Simulation summary

Mn9CoPt2 (space group P-3m1) was studied in DFT (r2SCAN) (remark: not the ground state; doubtful: it includes the strain energy of another functional's geometry), where its ΔE_mix vs. Pm3̄m Mn₃Co and Pm3̄m Mn₃Pt equals 23.29 meV/atom.